## tetragonal V2Al5 (P4/mbm, no. 127), +1% biaxial strain in the (001) plane
rev-vdW-DF2 results
electronic DOS in a window of about ±0.4 eV centered on the Fermi energy: 0.602 states/eV per atom

## cubic MnS2 (Fd-3m, no. 227)
DFT (PBE) results
electronic DOS in a window of about ±0.4 eV centered on the Fermi energy: 0.357 states/eV per atom
spin polarisation near the Fermi level: -9.89 %
largest local spin magnetic moment μ_spin: 2.664 μB
expt.: MnS2 (pyrite, Pa-3): ordered moment = 5 μB (for Mn)

## monoclinic Nb2Mo2Se5Te3 (Pm, no. 6)
r²SCAN+D3(BJ) results
electronic DOS in a window of about ±0.4 eV centered on the Fermi energy: 0.376 states/eV per atom

## monoclinic Mo4Se3Te5 (Pm, no. 6), -1% biaxial strain in the (001) plane
DFT (PBE) results
electronic DOS in a window of about ±0.4 eV centered on the Fermi energy: 0.333 states/eV per atom

## orthorhombic TiV3O8 (Cmmm, no. 65)
PW91 results
electronic DOS in a window of about ±0.4 eV centered on the Fermi energy: 0.504 states/eV per atom
spin polarisation near the Fermi level: 80.23 %
largest local spin magnetic moment μ_spin: 0.992 μB

## SnSi9C2 (Cm), -3% uniaxial strain along [010]
GFN1-xTB (tight binding) results
electronic DOS in a window of about ±0.4 eV centered on the Fermi energy: 0.164 states/eV per atom
strain energy: 6.385 meV/atom
uniaxial stress σ (positive in tension): -3.615 GPa

## monoclinic TiNbCN (Cm, no. 8)
DFT (PBE) results
electronic DOS in a window of about ±0.4 eV centered on the Fermi energy: 0.342 states/eV per atom

## Fe3Ni3O8 (Imm2), +1.6% uniaxial strain along [001], other dimensions held
DFT (PBEsol) results
remark: doubtful
electronic DOS in a window of about ±0.4 eV centered on the Fermi energy: 0.588 states/eV per atom
spin polarisation near the Fermi level: -86.17 %
largest local spin magnetic moment μ_spin: 3.159 μB
strain energy: 1.842 meV/atom
uniaxial stress σ (positive in tension): 4.282 GPa

## Ga6SbBi5 (Pmm2), +2.4% uniaxial strain along [100], other dimensions held
DFT-LDA results
electronic DOS in a window of about ±0.4 eV centered on the Fermi energy: 0.115 states/eV per atom

## monoclinic Zr4CoNi3Si4 (Pm, no. 6), on the lattice of Ti4CoNi3Si4
MS2 results
electronic DOS in a window of about ±0.4 eV centered on the Fermi energy: 0.444 states/eV per atom

## monoclinic Ni4GeSi3 (P21, no. 4), at 10 GPa
DFT (PBEsol) results
electronic DOS in a window of about ±0.4 eV centered on the Fermi energy: 0.372 states/eV per atom

## hexagonal LaPt2B (P6222, no. 180), +4.5% biaxial strain in the (0001) plane, other dimensions held
DFT (r2SCAN) results
electronic DOS in a window of about ±0.4 eV centered on the Fermi energy: 0.332 states/eV per atom